DFT results

Q: What does ωB97M-V//PBE0-D3(BJ) give for the gas-phase reaction ZrCl3(NHMe) → ZrCl3 + NHMe (remark: not checked against measurements)?
A: The enthalpy of bond dissociation at 298 K is 389.6 kJ/mol, the ΔG (298 K, 1 bar) is 341 kJ/mol, the ΔG (500 K, 1 bar) is 306 kJ/mol and the ΔG (700 K, 1 bar) is 272 kJ/mol.

Task: estimate the CCSD(T)//PBE0-D3(BJ) result for the gas-phase reaction Zr(allyl)Cl3 → ZrCl3 + allyl (remark: not checked against measurements; the program warned about an electronic state).
Answer: enthalpy of bond dissociation at 298 K 267.5 kJ/mol

Q: What does r2SCAN-D4//PBE0-D3(BJ) give for the gas-phase reaction Ta(OMe)5 → Ta(OMe)4 + OMe (remark: not checked against measurements)?
A: The enthalpy of bond dissociation at 298 K is 409.7 kJ/mol.

Q: What does ωB97M-V//PBE0-D3(BJ) give for the gas-phase reaction BCl3 → BCl2 + Cl (remark: not checked against measurements)?
A: The enthalpy of bond dissociation at 298 K is 503.8 kJ/mol, the ΔG (298 K, 1 bar) is 460 kJ/mol, the ΔG (500 K, 1 bar) is 431 kJ/mol and the ΔG (700 K, 1 bar) is 401 kJ/mol.

Task: estimate the ωB97M-V//PBE0-D3(BJ) result for the gas-phase reaction Pt(C5Me5)Me3 → Pt(C5Me5)Me2 + Me (remark: not checked against measurements).
Answer: enthalpy of bond dissociation at 298 K 216.6 kJ/mol, ΔG (298 K, 1 bar) 165 kJ/mol, ΔG (500 K, 1 bar) 130 kJ/mol and ΔG (700 K, 1 bar) 96 kJ/mol

Task: estimate the ωB97M(2)//PBE0-D3(BJ) result for the gas-phase reaction InCl(OiPr)2 → In(OiPr)2 + Cl (remark: not checked against measurements).
Answer: enthalpy of bond dissociation at 298 K 375.8 kJ/mol

Task: estimate the r2SCAN-D4//PBE0-D3(BJ) result for the gas-phase reaction Zr(nBu)Cl3 → ZrCl3 + nBu (remark: not checked against measurements).
Answer: enthalpy of bond dissociation at 298 K 265.1 kJ/mol

Q: What does ωB97M(2)//PBE0-D3(BJ) give for the gas-phase reaction Si(NH2)2(NMe2)2 → Si(NH2)(NMe2)2 + NH2 (remark: not checked against measurements)?
A: The enthalpy of bond dissociation at 298 K is 473.6 kJ/mol.